{"formula": "a-SiO₂ terminated by OH at an areal density of 4.1 nm⁻²", "case": "band of the bend of CH bonded to two C and Hf (mixed with the C-C stretch of CH bonded to two C and Hf; the 3rd highest in wavenumber of 5 such; 2 modes per cell) at the reacting site before the step O-H* + O-Hf(C5H5)(NMe2)2* → (O)2Hf(C5H5)(NMe2)* + HNMe2 (earlier: HfCp(NMe2)3 binds at O-H and loses NMe2 as HNMe2), slab model with a cell area of 1.5 nm²", "xc": "r2SCAN+rVV10", "remark": "one small patch, and a learned potential made the glass", "share of the assigned vibration in the band [%]": 58}
{"formula": "H-saturated Si(100)-2×1 (two H per dimer, one on each Si)", "case": "band of the bend of CH bonded to two C and Hf (mixed with the rock of CH3 bonded to N; the 2nd highest in wavenumber of 6 such; one mode per cell) at the reacting site after the step Si-H* + HfCp(NMe2)3 → Si-Hf(C5H5)(NMe2)2* + HNMe2, slab model with a cell area of 1.2 nm²", "xc": "r2SCAN+rVV10", "remark": "the product may have lower forms", "share of the assigned vibration in the band [%]": 65}
{"formula": "HfO₂(-111) (monoclinic, hydroxylated, terminal OH 2.3/nm², bridging OH 2.3/nm²)", "case": "band of the Hf-Cl stretch of Cl bonded to Hf (one mode per cell) at the reacting site after the step (O)2HfCl2* + H2O → (O)2HfCl(OH)* + HCl (earlier: HfCl4 binds at O-H and loses Cl as HCl, then the grafted group loses Cl as HCl to another O-H), slab model with a cell area of 1.3 nm²", "xc": "r2SCAN+rVV10", "remark": "the product may have lower forms; less sure, as it couples to atoms that were held", "share of the assigned vibration in the band [%]": 68}
{"formula": "fluorinated α-Al2O3(0001), with 15.3 bridging F per nm²", "case": "band of the antisymmetric Al-F stretch of F bonded to two Al (mixed with the motion of the slab's own bonds; skeletal bend at Al bonded to three F and three O; the lower in wavenumber of 2 such; 8 modes per cell), 1.4 nm² cell", "xc": "r2SCAN+rVV10", "remark": "less sure, as it couples to atoms that were held", "share of the assigned vibration in the band [%]": 54}